First-principles data

Within r²SCAN, MoCaSrBaO<sub>6</sub> (space group F-43m, cubic) is found to have an E<sub>hull</sub> of 37 meV/atom, a cohesion energy of 5.76 eV/atom and a D<sub>calc</sub> of 5.27 g/cm3.
Ga<sub>2</sub>AgIr<sub>2</sub> (space group P4/mbm, tetragonal) was studied in r²SCAN, where its reflectance at 450 nm equals 43 %, its reflectance at 550 nm equals 52 %, its reflectance at 633 nm equals 52 % and its reflectance at 650 nm equals 53 %.
Within r²SCAN, MnGe (manganese monogermanide) (space group P6/mmm, hexagonal) is found to have an average Bader volume of Mn of 11.3 Å3 and an average Bader volume of Ge of 19.1 Å3.
Cs4Rb2ZnFeO5 (space group Cm) was studied in r2SCAN+U, where its valence-band separation E<sub>v1</sub> − E<sub>v2</sub> within the VBM spin channel equals 0.02 eV.
Ag<sub>3</sub>SiSe<sub>4</sub> (space group I-42m, tetragonal) was studied in r2SCAN+rVV10, where its minimum silicon–selenium bond distance d<sub>min</sub> equals 2.28 Å and its minimum silver–selenium bond distance d<sub>min</sub> equals 2.60 Å.
Within r²SCAN, ZnTa<sub>4</sub>C<sub>2</sub>P (space group P-6m2, hexagonal) is found to have a bulk modulus B<sub>0</sub> of 207 GPa.
Within r2SCAN shifted to the HSE06 gap + spin-orbit coupling, HgRb<sub>2</sub>I<sub>2</sub>F<sub>2</sub> (space group I4/mmm, tetragonal) is found to have an ordinary-ray index of refraction at a wavelength of 589 nm of 1.83 and a refractive index n in the crystallographic c direction at λ = 589 nm of 2.18.
Mn<sub>2</sub>TaB<sub>4</sub> (space group Immm, orthorhombic) was studied in r²SCAN, where its volume-specific absorption cross-section σ<sub>abs</sub>/V of a small sphere in H₂O (400–700 nm) equals 14 μm²/μm³ and its volume-specific absorption cross-section σ<sub>abs</sub>/V of a small sphere in H₂O (700–1350 nm) equals 4.4 μm²/μm³.
MgSb (space group Pbca, orthorhombic) was studied in r2SCAN+rVV10, where its antimony 5s occupation number per atom equals 1.8, its normalized first moment of the occupied Sb 5s projected density of states about the VBM equals -9.29 eV, its antimony 5p occupation number per atom equals 4.3 and its normalized first moment of the occupied Sb 5p projected density of states about the VBM equals -2.50 eV.
The 119Sn Mössbauer spectrum of SnMgCa (space group P4/nmm, tetragonal) was studied in r²SCAN, where its Sn isomer shift relative to CaSnO<sub>3</sub> or SnO<sub>2</sub> equals 1.81 mm/s, its Sn quadrupole splitting equals -0.46 mm/s, its V<sub>zz</sub>(Sn) equals 5.54 ×10²¹ V/m² and its Sn quadrupolar asymmetry parameter η<sub>Q</sub> equals 0.00.
Within r²SCAN, TiAmCdSbO<sub>7</sub> (space group Imma, orthorhombic) is found to have a magnetic moment per atom of 0.5 μB/atom.
Pr<sub>3</sub>Si<sub>2</sub>S<sub>8</sub>I (space group C2/c, monoclinic) was studied in r²SCAN, where its energy offset between the first and second valence bands equals 0.06 eV.
Within r2SCAN+rVV10, Ag<sub>3</sub>La<sub>4</sub>Sb<sub>8</sub> (space group I-42m, tetragonal) is found to have a resistivity–mean free path product along the worst axis of 49.4 ×10⁻¹⁶ Ω m².
Ga<sub>5</sub>IrMg (space group P4/mmm, tetragonal) was studied in r²SCAN, where its E<sub>form</sub> equals -0.2 eV/atom.
C<sub>10</sub>H<sub>14</sub>ClMnN<sub>5</sub>O<sub>5</sub> (space group P-1, triclinic) was studied in r2SCAN+rVV10, where its magnetic moment per atom equals 0.0 μB/atom.
cubic Sr2Si (space group Fm-3m) was studied in r²SCAN, where its B/G ratio equals 1.56, its longitudinal sound velocity equals 4.34 km/s, its transverse elastic wave velocity v<sub>t</sub> equals 2.55 km/s, its mean sound velocity v<sub>m</sub> equals 2.83 km/s, its Debye temperature (Θ<sub>D</sub>) equals 253 K and its glass limit of κ<sub>lat</sub> equals 0.47 W/m-K.
Within r²SCAN, ZrIrZn (space group Cmcm) is found to have a position of the reflectivity dip of 440 nm and a reflectivity at the dip of 41 %.
Within r²SCAN, ScY<sub>2</sub> (space group Cm, monoclinic) is found to have a net magnetization of 0.26 T and a spin polarization P at the Fermi energy of -3 %.
ZnPd<sub>3</sub>Sr<sub>3</sub> (space group C2/m, monoclinic) was studied in r²SCAN, where its average Bader volume of Sr equals 20.8 Å3, its average Bader volume of Pd equals 32.0 Å3 and its average Bader volume of Zn equals 18.8 Å3.
Within r²SCAN, the 99Ru Mössbauer spectrum of GdRuB2 (space group Pnma) is found to have a ruthenium isomer shift referenced to metallic ruthenium of -0.21 mm/s, a quadrupole coupling eQV_zz at the Ru site of 0.64 mm/s, a V<sub>zz</sub>(Ru) of 8.22 ×10²¹ V/m² and a Ru quadrupolar asymmetry parameter η<sub>Q</sub> of 0.60.
Within r²SCAN, RhYAs (space group P-62m, hexagonal) is found to have a shear modulus of elasticity of 53.9 GPa, an elastic modulus (E) of 143 GPa, a ν of 0.32, a D<sub>calc</sub> of 8.05 g/cm3, a bulk modulus (K) of 132 GPa and an A^U of 0.40.
Ca<sub>3</sub>Si<sub>2</sub>O<sub>6</sub>(OH)<sub>2</sub>·2H<sub>2</sub>O (space group Cc, monoclinic) was studied in r²SCAN, where its average partial charge on calcium by Bader partitioning equals 1.65 e, its average partial charge on hydrogen by Bader partitioning equals 0.63 e, its average partial charge on silicon by Bader partitioning equals 3.30 e and its average partial charge on oxygen by Bader partitioning equals -1.53 e.
Li3LaU2Se6 (space group C2/m) was studied in r²SCAN, where its size of the spin moment per uranium atom with spin-orbit interaction included equals 2.50 μ_B and its total spin moment M<sub>spin</sub> with spin–orbit coupling (SOC) equals 5.78 μB per formula unit.
Cu2ZnGeTe4 (space group I-42m) was studied in r2SCAN+rVV10, where its volume-specific absorption cross-section σ<sub>abs</sub>/V of a small sphere in H₂O (400–700 nm) equals 7.5 μm²/μm³ and its volume-specific absorption cross-section σ<sub>abs</sub>/V of a small sphere in H₂O (700–1350 nm) equals 4.8 μm²/μm³.